Relaxed structures from a DFT study of the aqueous cleavage of the Si-H bond of SiH(GeH3)(OH)-H (a cluster model of SiGe) by water; 3 further explicit waters

They can include metastable forms and fragments. Learned potentials proposed many of the starting structures.

The reactants' complex (1 Ge, 14 H, 5 O and 1 Si atoms, singlet), relaxed in B3LYP-D4 in a continuum of water:
21
pbc="F F F"
O -0.905 -0.093 -1.634
Si 0.349 0.885 -2.115
Ge 1.931 1.291 -0.364
H 1.054 0.29 -3.284
O -0.35 -2.455 -0.591
O -0.914 0.426 2.488
O -2.576 0.827 0.348
O 0.683 -1.683 1.798
H -0.681 -1.007 -1.281
H -0.276 2.161 -2.54
H 3.014 2.28 -0.852
H 1.256 1.902 0.881
H 2.646 -0.007 0.071
H 0.337 -2.941 -1.073
H 0.06 -2.222 0.285
H -0.351 1.214 2.511
H -1.535 0.584 1.732
H -2.045 0.483 -0.409
H -3.371 0.272 0.374
H 1.551 -1.299 1.597
H 0.122 -0.908 2.059

The products' complex (1 Ge, 14 H, 5 O and 1 Si atoms, singlet), relaxed in B3LYP-D4 in a continuum of water:
21
pbc="F F F"
O 0.414 2.312 -1.515
Si -0.211 0.886 -2.051
Ge 1.203 -0.942 -1.408
H -1.727 -3.616 0.411
O -1.755 0.619 -1.54
O -2.062 -0.496 0.88
O 0.162 0.291 2.348
O 1.285 2.451 1.02
H 0.749 2.364 -0.577
H -0.299 1.031 -3.522
H 1.382 -1.037 0.122
H 0.63 -2.294 -1.887
H 2.613 -0.797 -2.024
H -1.886 0.209 -0.64
H 0.797 -0.443 2.309
H -1.289 -0.235 1.433
H -1.187 -3.31 -0.032
H -1.981 -1.458 0.78
H 0 0.432 3.295
H 0.916 1.69 1.527
H 2.247 2.342 1.07

An intermediate (1 Ge, 14 H, 5 O and 1 Si atoms, singlet), relaxed in B3LYP-D4 in a continuum of water:
21
pbc="F F F"
O -0.035 -0.053 -1.248
Si -1.615 0.022 -0.566
Ge -1.842 -2.601 -0.699
H -2.783 0.076 -1.489
O 0.431 2.802 1.119
O 3.17 -0.456 1.449
O 1.925 1.181 -0.13
O -1.493 1.777 -0.375
H 0.236 -0.939 -1.532
H -1.819 -0.136 0.899
H -3.276 -3.005 -0.178
H -0.95 -3.559 0.183
H -1.816 -3.387 -2.067
H 0.29 2.577 2.052
H 1.419 1.871 0.459
H 2.565 -1.099 1.855
H 3.824 -0.995 0.976
H 2.406 0.526 0.483
H 1.179 0.667 -0.613
H -0.378 2.457 0.629
H -1.439 2.273 -1.207
